First-principles data

Formula	Space group	Case	Functional	Remark	Conduction band minimum below the vacuum level [eV]	experiment
galena (lead sulfide)	No. 225	(001) surface, 5.9 Å thick film	HSE06@PBE	-	2.59	PbS (Fm-3m): electron affinity = 4.6 eV (300 K)
monoclinic SnSi3 (tin silicide)	No. 12	(100) surface, 6.6 Å slab, dangling bonds saturated with H	r2SCAN meta-GGA	-	3.48	-
MoSe2 (molybdenum diselenide)	-	isolated sheet	rSCAN	-	3.81	-
Ga2SeS	-	isolated sheet	HSE06@PBE	doubtful	3.21	-